DFT results

Calculations on SrIrH7 (P212121) with GLLB-SC yield a calculated excess of the least direct gap over the band gap in GLLB-SC of 0.00 eV.